Calculated properties

DFT (r2SCAN) predicts that MoRu2Ni (P-6m2) (at 1.5 GPa) has an electrical resistivity at 300 K of 28.4 μΩ-cm.
hybrid DFT (HSE06) gives Hg2MgTe3 (Imm2) (at 6 gigapascals) a min. optical phonon freq. at Γ (imag. as negative) of 14.36 cm⁻¹.